At the DFT-PBE level, a neutral W vacancy (V_W) in a sheet of tungsten disulfide (supercell size: 36 atoms) shows a conduction band minimum below the vacuum level of 5.36 eV.

At the DFT-PBE level, NiRu3Si8 (Pm-3m) (remark: doubtful: it includes the strain energy of another functional's geometry) shows a mixing energy relative to NiSi2 and RuSi2 in the Fm-3m structure of -37.92 meV per atom.

At the DFT-PBE level, HfSnS4 (Imma) shows a mean atomic volume of 24.1 A^3/atom.

At the DFT-PBE level, the (100) surface of ScGaO3 (Pnma) (10.8 Å film) shows a surface energy σ of 1.30 J/m^2.

At the MACE-MPA-0 (machine-learned potential) level, a Sr atom occupying a Ba lattice site (Sr_Ba) in barium titanate (Pm) (substitution level 1/6) shows a ΔE_sub of -0.25 eV.

According to SevenNet-0 (machine-learned potential), neutral antisite Al on the Ga sublattice (Al_Ga) (site 3 of 3) in ordered Ga1.5Al0.5O3 (R3) (40-atom supercell, referenced to the pure elements) has a defect formation enthalpy ΔHf of -2.89 eV.

At the DFT-PBEsol level, Nb2WVO8 (Cmm2) (remark: not the ground state; without LO-TO splitting) shows an ω_max(Γ) of 736 cm-1.

At the DFT-PBE level, the (10-10) MgZn5O6 surface (P31m) (film 9.9 angstroms in thickness) shows an ionization potential of 6.23 eV.